{"formula": "Au5In", "sg": "P2/m", "case": "neutral In-on-Au antisite (site 2 of 3), supercell size: 36 atoms, chemical potential limit: Au-rich", "xc": "r2SCAN+D4", "formation energy [eV]": 0.21}
{"formula": "CsNaTe", "sg": "P4/nmm", "xc": "HISS", "calculated smallest direct gap [eV]": 3.205}
{"formula": "Cs2SnHgBr6", "sg": "R-3", "xc": "DFT-LDA", "remark": "doubtful: the gap is so narrow that the bands may be inverted", "direction-averaged hole mass m_h (harmonic mean) [m₀]": 0.429}
{"formula": "Hf2Au3", "sg": "P4/nmm", "case": "(100) surface, 7.0 Å film", "xc": "rev-vdW-DF2", "E_vac − E_F [eV]": 4.28}
{"formula": "Sc2Ir3Zn", "sg": "P-3m1", "xc": "DFT (PBEsol)", "remark": "without LO-TO splitting", "highest phonon wavenumber at q = 0 (without LO–TO splitting) [cm⁻¹]": 292}
{"formula": "YMn2Ge2", "sg": "I4/mmm", "case": "(100) surface plane, 5.8 Å slab", "xc": "DFT (PBEsol)", "avg. NN distance r_NN [Å]": 2.489, "film thickness t from the outermost nuclear positions [Å]": 4.037, "separation of the closest pair of atoms [Å]": 2.339}
{"formula": "Sc4InAl3N8", "sg": "R3m", "xc": "DFT (PBEsol)", "VRH shear modulus G [GPa]": 154.6, "VRH Young's modulus [GPa]": 376.2, "C11 [GPa]": 437.6, "C12 [GPa]": 127.6}
{"formula": "TiTaAl", "sg": "P63/mmc", "case": "(10-10) surface, 3.9 Å film", "xc": "HSE12", "remark": "doubtful: it includes the strain energy of another functional's geometry", "surface energy σ [J m-2]": 2.63}
{"formula": "IrBi3O7", "sg": "Cmcm", "case": "Se incorporated on the Bi sublattice (4-fold site), sublattice concentration 1/12", "xc": "r2SCAN-L", "remark": "doubtful: the cell's symmetry or starting geometry may have kept it from a lower structure", "DOS near E_F (about ±0.4 eV) [states/eV per atom]": 0.364}
{"formula": "SrRuGe3", "sg": "I4mm", "xc": "vdW-DF-cx", "remark": "doubtful: it includes the strain energy of another functional's geometry", "E_form [eV atom⁻¹]": -0.45}
{"formula": "HfIr2Zn", "sg": "Fm-3m", "case": "(110) surface plane, 6.6 Å slab", "xc": "HSE06 hybrid DFT", "calculated band gap [eV]": 0.00}
{"formula": "V3Pd5", "sg": "Cmmm", "case": "Nb incorporated on the vanadium sublattice (next to 8 Pd and 4 V), sublattice concentration 1/12", "xc": "DFT (PBEsol)", "substitution energy [eV]": -0.07}